Simulation summary

Formula & Space group & Method & Theoretical absorption onset energy minus bandgap [eV] & Direct-transition absorption onset at α = 10 × 10⁴ cm⁻¹ [eV] & α at 589 nm (direct transitions only) [per μm] & Ideal solar cell efficiency for a 0.5 μm thick absorber with direct absorption only [%] \\
\hline
chromium zirconium oxide (CrZrO4) & P2/c, monoclinic & r2SCAN+U shifted to the HSE06 gap & 0.01 & 3.00 & 0.00 & 15.8 \\